Computed values

r2SCAN gives MgSi16O32 (space group P2/m) a rigidity modulus of 21 GPa and a Young's modulus of 47 GPa. r2SCAN gives CaPd4Au8 (space group I4/mmm) a magnetic moment per atom of 0.00 μB/atom. r2SCAN gives Ru2CrSn (space group Fm-3m) a magnetic moment per atom of 0.00 μB/atom. r2SCAN gives the (023) face of Hf4SiN2 (space group Cmcm) a work function Φ of 3.52 eV.